HSE06 predicts that ordered Mg0.75Hg0.25S [P-43m] has a formation energy of -1.21 eV per atom. GGA-PBEsol predicts that Ba2Ir3O8 [C2/m] has a formation energy of -1.50 eV per atom.